[PBEsol on HSE06 geometries] alpha-Al2O3 [R-3c], C in an interstitial position (C_i), charge +3, spin 1/2, about C1 symmetry (remark: a lower, rearranged state exists): spin population summed over all Al atoms = 0.04 electrons, spin population summed over all C atoms = 0.60 electrons, spin population summed over all O atoms = 0.36 electrons
[HSE06] Al1 N1, vacancy-H pair (Vac_N–H_i), charge -1, spin 1/2, about C1 symmetry: spin population summed over all Al atoms = 0.69 electrons, spin population summed over all H atoms = 0.04 electrons, spin population summed over all N atoms = 0.28 electrons
[PBEsol on HSE06 geometries] alpha-quartz SiO2, Al-Ge pair (AlSi–GeSi), charge 0, spin 1/2, about C1 symmetry (remark: HSE06, which gave the structure, may spread the hole too far): spin population summed over all Al atoms = -0.01 electrons, spin population summed over all Ge atoms = -0.01 electrons, spin population summed over all O atoms = 1.02 electrons, spin population summed over all Si atoms = 0.00 electrons
[DD-PBE0 on HSE06 geometries] tetragonal rutile SnO2, Al on the Sn site (AlSn), charge 0, spin 1/2, about C2v symmetry: spin population summed over all Al atoms = -0.01 electrons, spin population summed over all O atoms = 1.02 electrons, spin population summed over all Sn atoms = -0.02 electrons
[r2SCAN on HSE06 geometries] monoclinic HfO2 [P21/c], Al on Hf's site next to a vacancy of O, charge 0, spin 1/2, on the O site with 3 Hf at a mean 2.08 Å, about C1 symmetry: spin population summed over all Al atoms = 0.06 electrons, spin population summed over all Hf atoms = 0.59 electrons, spin population summed over all O atoms = 0.35 electrons
[DD-PBE0 on HSE06 geometries] diamond (C), Al substitutional (AlC), charge 0, spin 1/2, about C3v symmetry: spin population summed over all Al atoms = 0.06 electrons, spin population summed over all C atoms = 0.94 electrons
[r2SCAN on HSE06 geometries] Ga1 In1 O4 Zn1 [P2/m], Al-vacancy pair (AlGa–VGa), Ga and Zn ordered in rows, charge -2, spin 1/2, about Cs symmetry: spin population summed over all Al atoms = -0.01 electrons, spin population summed over all Ga atoms = 0.00 electrons, spin population summed over all In atoms = 0.00 electrons, spin population summed over all O atoms = 1.00 electrons, spin population summed over all Zn atoms = 0.02 electrons
[PBEsol on HSE06 geometries] sinoite (Si2N2O), Al on the Si site (AlSi), charge 0, spin 1/2, about C1 symmetry: spin population summed over all Al atoms = 0.00 electrons, spin population summed over all N atoms = 0.87 electrons, spin population summed over all O atoms = 0.13 electrons, spin population summed over all Si atoms = 0.00 electrons
[PBEsol on HSE06 geometries] 4H-SiC, Al-H pair (Al_Si–H_i), 4H polytype, charge -1, spin 1/2, on the quasi-cubic site of Si, about Cs symmetry (remark: this charge is never the stable one): spin population summed over all Al atoms = 0.01 electrons, spin population summed over all C atoms = 0.37 electrons, spin population summed over all H atoms = 0.42 electrons, spin population summed over all Si atoms = 0.21 electrons
[PBEsol on HSE06 geometries] rutile TiO2 [P42/mnm], Al on Ti's site, charge +1, spin 1, about Cs symmetry: spin population summed over all Al atoms = -0.01 electrons, spin population summed over all O atoms = 2.15 electrons, spin population summed over all Ti atoms = -0.14 electrons
[HSE06] Si, Al-Fe pair (Al_Si–Fe_i), charge +1, spin 2, about Cs symmetry: spin population summed over all Al atoms = 0.08 electrons, spin population summed over all Fe atoms = 3.16 electrons, spin population summed over all Si atoms = 0.76 electrons